DFT results

Task: estimate the RPA@r2SCAN result for Nb3V3Ir2 [R32, #155].
Answer: energy of mixing ΔE_mix (reference states: Nb3Ir and V3Ir, both in space group Pm-3n) 30.10 meV atom⁻¹